First-principles data

Q: What does DFT (PBEsol) give for In$_2$Al$_5$P$_7$ (space group I$\bar{4}$m2)?
A: The theoretical band-gap energy is 1.3 eV.